substitutional In on Si site 4 (1 Ti and 4 Si neighbors) in layer 3 of the a-Ti₀.₅₀Si₀.₅₀/Si interface (sample 9) / a tunnelling model on r²SCAN (VASP, relaxed, spin orbit: False) / log10 of the contact resistivity in Ω cm² -9.02